Ru2GeSi in P21, (001) surface, 9.7 Å film | r2SCAN meta-GGA (remark: doubtful: it includes the strain energy of another functional's geometry) | surface energy: 2.32 J/m2
trigonal CCdSeZr (11-20) in P3m1, no. 156, 8.0 Å slab | r2SCAN meta-GGA | calculated smallest direct gap: 1.345 eV